bare Ru(0001) surface, reaction RuO4 → RuO3* + O* at a full inhibitor layer of 1,3-dimethylimidazol-2-ylidene (bound by IMe → C5H7N2* + ½ H2; 3.8 per nm²), 1.57 nm² supercell by rev-vdW-DF2//r2SCAN+rVV10 (remark: not checked against measurements; from a constrained structure, not a true saddle; its electronic state is in doubt; the inhibitors move aside, over an unknown barrier; the top may be a constrained point on the way into the layer) => energy of the transition state with respect to the separated reactants -1.82 eV, inhibitor-induced shift in transition-state energy (inhibited minus uninhibited surface, each at its best site) 2.72 eV
C(ads) on the (Ni,Si)-terminated (111) face of NiSi, axes b < a < c, 1.3 C atoms/nm², most stable site by rev-vdW-DF2 => lowest of three vibrational eigenfrequencies with only the C atom free to move 424 1/cm, middle of the three vibrational frequencies of C (host atoms fixed) 611 1/cm, vibrational wavenumber of C in the frozen host (highest of its three modes) 707 1/cm
bixbyite-type In2O3(111) with 0.6 HCl per nm² adsorbed on the clean surface, 1.78 nm² surface cell by r2SCAN+rVV10 (remark: from a provisional projection) => initial mean ICOHP of intact In–O backbonds, surface In later bonded to 1 added Cl -3.83 eV, mean ICOHP of the intact In–O back bonds after modification, for surface In bonded to 1 added Cl -3.52 eV
3C-silicon carbide, V_{Si}, total magnetic moment 1 μB for q = +1 and 0 μB for q = 0 by HISS (remark: the same atoms are lower as another defect; may be a broken-symmetry spin state; the spin is unsure; such barriers missed their lab check, and real ones can be far lower) => classical hole capture barrier at charge 0 from the configuration coordinate diagram 0.05 eV
freestanding anatase-phase (I41/amd) TiO2 nanosheet with (101) faces and 4 cation layers, 2×1 slab, coverage of 2 H2O per 39 Å² on each face by one-shot HSE06 on r2SCAN+rVV10 orbitals and geometries (remark: the same calculation in r2SCAN+rVV10 missed its lab check) => surface energy γ (mean of both faces, relative to the crystal and free H2O at 0 K) 0.01 J/m², E_ads per H2O on the clean slab (negative if exothermic) -0.677 eV
Si0.5Ge0.5(100)-(2×1), with one H on each dimer atom, O atom (in O2; bonded to O, and to Si of the surface; one of 2 alike) of reacted O2 (inserted into a surface Si-Si bond), coverage 0.82 per nm² by r2SCAN+rVV10 (remark: one random arrangement of the alloy; other products may be lower) => bond length d(O-O) 1.49 Å, adsorbate–surface O–Si bond length 1.68 Å, vertical distance above the highest heavy atom of the adsorbate-free surface 0.9 Å
Mo(C6H6)(CO)2 on O-precovered Mo(110) (11.4 O/nm²), surface cell area 1.75 nm² by optB88-vdW//rev-vdW-DF2 (remark: the same calculation in rev-vdW-DF2 missed its lab check on clean surfaces; the layer rearranges into a higher form than its reference, and a lower one may exist; the layer has a lower arrangement that the search missed) => energy of formation from Mo(s), CH4(g), H2O(g) and H2(g) 7.69 eV, change in adsorption energy relative to the clean surface (positive = weaker binding) 1.84 eV
α-quartz silica, C_{O}-Cu_{i}, charge +1, spin 1, about C1 symmetry, nucleus: Cu with 1 C at 1.90 Å and 3 O at 2.05 to 2.11 Å, part of the defect, 1.9 Å from the atom with the most spin by PBEsol on HSE06 geometries (remark: the ground state is unsure) => site spin magnetisation (Voronoi-cell integration) 0.520 electrons
bare TiN(100) surface, reaction Mo(PhEt)2 → Mo(PhEt)* + PhEt* (Mo(PhEt)2 = bis(ethylbenzene)molybdenum) at a full inhibitor layer of trimethoxy(propyl)silane (bound by Si(nPr)(OMe)3 → SiC5H13O2* + CH3O*; 1.7 per nm²), 1.78 nm² periodic slab, gas held at 10 Pa by transition-state theory on optB88-vdW//r2SCAN+rVV10 (remark: not checked against measurements; from a constrained structure, not a true saddle; the final products' energy is unknown; with estimated vibrations) => log10 of the net turnover frequency in s⁻¹ at 150 °C, neglecting competing reactions -48.1, log10 of the net turnover frequency in s⁻¹ at 250 °C, neglecting competing reactions -39.2, log10 of the net turnover frequency in s⁻¹ at 350 °C, neglecting competing reactions -33.2
the reaction Al(CH3)3Cl* → Al(CH3)3* + Cl* on Al/Sc-terminated Al3Sc(111) by r2SCAN+rVV10//rev-vdW-DF2 (remark: the same calculation in rev-vdW-DF2 missed its lab check; an adsorbate has partly split; the path may rise further; only an estimate, as no saddle converged) => Ea from the adsorbed reactant 0.11 eV
Cl in place of one Ta atom 4.0 Å below the Al-terminated Al3Ta(110) surface, Cl relaxes off the site by rev-vdW-DF2 (remark: this method missed its lab check on pure metals) => substitution energy of Cl for Ta (Cl referenced to gas-phase HCl minus ½ H2, Ta to solid Ta) 2.47 eV
amorphous SiO2 on amorphous InGaZnO4 (model 2), Si atom (bonded to 1 H at 1.47 Å and 3 O at 1.61 to 1.64 Å; bonded to the added H; 3.4 Å into the amorphous SiO2 from the interface) at an O vacancy with added H (charge +1; 2.8 Å into the amorphous SiO2 from the interface) in a stack by HSE06 (remark: one small model of the interface; atoms move off their sites) => ground-state intrinsic atomic orbital charge q_IAO of Si 1.56 e